With HSE06 (partly with r2SCAN force constants) + T-matrix and Boltzmann transport, we obtain for substitutional Sr on the Si site in β-silicon nitride (charge -2, Sr relaxed off the site, like an interstitial beside a vacancy, no free-carrier scattering, 1e20 defects/cm³, averaged over directions) (remark: the same calculation in r2SCAN missed its lab check on dopants that give free carriers; the defect's scattering is probably a little low; this method makes the pure crystal's conductivity far too high; a defect's relative effect may be much too large) a lattice thermal conductivity reduction at room temperature of 70 %.
Calculations on substitutional Mn on the Ga site in beta-gallia [#12] (octahedral Ga site, charge +1, 3 unpaired electrons, no free-carrier scattering, 1e20 defects/cm³, averaged over directions) with HSE06 (partly with r2SCAN force constants) + T-matrix and Boltzmann transport (remark: the same calculation in r2SCAN missed its lab check on dopants that give free carriers; the defect's scattering is probably a little low; leaves out scattering by the defect's spin or reorientation; probably a little high, from the phonon mesh) yield a lattice thermal conductivity reduction at room temperature of 4.4 % and an increase in inverse thermal conductivity at room temperature of 2.9 m K/kW.